{"formula": "trigonal lanthanum aluminum molybdenum oxide (LaAlMoO6)", "sg": "P312, No. 149", "xc": "r²SCAN", "formation energy [eV per atom]": -2.9}
{"formula": "HfNb3Sn2C2", "sg": "P3m1", "xc": "r²SCAN", "V/N [A^3/atom]": 16}
{"formula": "monoclinic CuF2", "sg": "P21/c", "xc": "r²SCAN", "C44 [GPa]": 77.1, "C55 [GPa]": 32.1, "C66 [GPa]": 32.3, "C15 [GPa]": -14.1, "C25 [GPa]": -3.9, "C35 [GPa]": -26.9}
{"formula": "trigonal plutonium silver zinc arsenide (PuAgZnAs2)", "sg": "P3m1, No. 156", "xc": "HSE06", "computed VBM–CBM gap [eV]": 0.0}
{"formula": "Ca2LaAl", "sg": "P4mm", "xc": "r²SCAN", "reflectance at 450 nm [%]": 60, "reflectance at 550 nm [%]": 54, "reflectance at 633 nm [%]": 65, "reflectance at 650 nm [%]": 66}
{"formula": "tetragonal intermetallic Y3ZrIr4", "sg": "P4/mmm, No. 123", "case": "193Ir nuclear gamma resonance (NGR) spectrum", "xc": "r²SCAN", "mean isomer shift δ with respect to metallic iridium [mm/s]": 1.38}
{"formula": "monoclinic Rb5P3O10", "sg": "C2/c, No. 15", "xc": "r²SCAN", "V/N [A^3/atom]": 19}
{"formula": "monoclinic rubidium potassium indium iodide (RbKIn2I4)", "sg": "P2/m, No. 10", "xc": "r²SCAN+rVV10", "average QTAIM atomic volume of Rb [Å^3]": 29.6, "average QTAIM atomic volume of K [Å^3]": 23.4, "average QTAIM atomic volume of In [Å^3]": 33.4, "average QTAIM atomic volume of I [Å^3]": 57.4}